EI fragmentation InH2(NH2) + e⁻ → [NH2]⁺ + InH2 + 2e⁻ (gas phase) by ωB97M-V//ωB97X-D3(BJ) (remark: not checked against measurements) => thermodynamic energy threshold E_thr at 0 K 14.41 eV